First-principles data

Lu2FeS4 (Fd-3m) by DFT (PBEsol) → density of states N(E) averaged over approximately E_F ± 0.4 eV 0.483 states/eV per atom, spin polarisation near the Fermi level -97.96 %, largest single-site spin moment (m_max) 3.227 Bohr magnetons
tetragonal Ti2PdZn (I4/mmm), substitutional magnesium on the titanium site (Mg_Ti), 1 in 18 by SOGGA → density of states N(E) averaged over approximately E_F ± 0.4 eV 1.090 states/eV per atom
monoclinic Sr3Ag8In3 (C2/m), neutral vacant strontium site (Va_Sr) (17-fold site), 28-atom cell by DFT (PBEsol) → density of states N(E) averaged over approximately E_F ± 0.4 eV 0.426 states/eV per atom
orthorhombic V2TaNbO8 (Cmm2), neutral niobium antisite on the vanadium site (Nb_V) (site 2 of 2), 24-atom cell by TPSS → density of states N(E) averaged over approximately E_F ± 0.4 eV 0.333 states/eV per atom, spin polarisation near the Fermi level 58.56 %, net spin magnetization integrated over the cell 8.025 Bohr magnetons, largest single-site spin moment (m_max) 2.129 Bohr magnetons
orthorhombic Ir2Si (Pnma), substitutional lithium on the silicon site (Li_Si), 1 in 8 by DFT (PBEsol) → density of states N(E) averaged over approximately E_F ± 0.4 eV 0.485 states/eV per atom
Ti2PdIn (P4/mmm), Ag substituting for Pd, 1 in 8 by WC → density of states N(E) averaged over approximately E_F ± 0.4 eV 1.189 states/eV per atom
HfW3N2 (P4mm), neutral W vacancy (site 3 of 3), 24-atom cell by HSE06 hybrid DFT → density of states N(E) averaged over approximately E_F ± 0.4 eV 0.344 states/eV per atom
Zr5C3N2 (C2/m), Mo substituting for Zr (site 3 of 3), 1 in 15 by HSEsol → density of states N(E) averaged over approximately E_F ± 0.4 eV 0.198 states/eV per atom
cubic Ti2CrIr (Fm-3m) by r2SCAN+SOC → density of states N(E) averaged over approximately E_F ± 0.4 eV 0.649 states/eV per atom, largest single-site spin moment (m_max) 1.766 Bohr magnetons, largest absolute orbital contribution to an atom's magnetic moment 0.026 Bohr magnetons
InAl5N5P (P3m1), neutral O interstitial, 48-atom cell by r2SCAN+D3(BJ) → density of states N(E) averaged over approximately E_F ± 0.4 eV 0.042 states/eV per atom
orthorhombic Li (lithium) (Immm), titanium at a substitutional site (Ti_Li), 1 in 48 by DFT-LDA → density of states N(E) averaged over approximately E_F ± 0.4 eV 0.502 states/eV per atom, spin polarisation near the Fermi level 6.13 %, net spin magnetization integrated over the cell 2.815 Bohr magnetons, largest single-site spin moment (m_max) 1.992 Bohr magnetons
EuPtGe (P213), La substituting for Eu, 1 in 8 by DFT (PBEsol) → density of states N(E) averaged over approximately E_F ± 0.4 eV 2.304 states/eV per atom, spin polarisation near the Fermi level 86.20 %, net spin magnetization integrated over the cell 48.55 Bohr magnetons, largest single-site spin moment (m_max) 6.782 Bohr magnetons